When the (110) surface plane of tetragonal ZrPd5In4 (space group P4/mmm, tetragonal) (7.1 Å thin film) is calculated with HSE06 hybrid DFT, the work function is 4.36 eV.
We ran DFT (PBEsol) on the (110) surface of La4Sc (space group I4/mmm) (10.2 Å film) and found that its work function is 2.90 eV.